Simulation summary

Task: estimate the DD-r²SCANH result for Al₂O₃ (P4/m, #83).
Answer: bandgap difference (lowest direct − fundamental, DD-r2SCANH) 0.25 eV